1. MoO2Cl2 precursor or reactant on an unpassivated monoclinic HfO2(-111) surface, coverage 0.76 per nm², intact: r²SCAN+rVV10 shortest Cl-Hf bond length between adsorbate and surface 2.58 angstrom, shortest Mo-O bond length between adsorbate and surface 1.86 angstrom, shortest O-Hf bond length between adsorbate and surface 2.13 angstrom, maximum adsorption-induced Mo–Cl bond length change 0.279 angstrom, maximum adsorption-induced Mo–O bond length change 0.094 angstrom
2. one N atom replacing one O atom in amorphous In-Zn oxide (In:Zn atomic ratio 2:1), at an O site originally bonded to In at 2.04 Å, In at 2.05 Å, In at 2.11 Å: HSE06 (relaxed in HSE06) (remark: a learned potential made the glass; not checked against measurements, and a related check on crystals missed; one site in one model; includes a lasting rearrangement of the glass) (1+/0) charge transition level below the CBM 0.71 eV, (1+/1-) charge transition level above the VBM 1.39 eV, (1+/0) charge transition level above the VBM 1.28 eV
3. second intermediate in the aqueous cleavage of the Si-O bond of Si(OH)2-O in the ring Si(OH)2O(SiH2O) (a cluster model of strained SiO2) by H3PO4, 3 further explicit waters, etchant at 1 mol/L, associative path; at this point: adduct: ωB97M-V/SMD//B3LYP-D4 Wiberg bond order between the central Si and the leaving O 0.69, charge of the central Si in Knizia's intrinsic atomic orbital scheme 1.88 e, IAO-derived partial atomic charge on the O being displaced -1.04 e
4. gas-phase reaction MgCp(OtBu) → MgCp + OtBu: a collision-limit estimate on PBE0-D3(BJ) (remark: not checked against measurements) common logarithm of an upper bound on the high-pressure-limit rate constant in s⁻¹ at 200 °C -22.6, common logarithm of an upper bound on the high-pressure-limit rate constant in s⁻¹ at 300 °C -15.2, common logarithm of an upper bound on the high-pressure-limit rate constant in s⁻¹ at 400 °C -10.1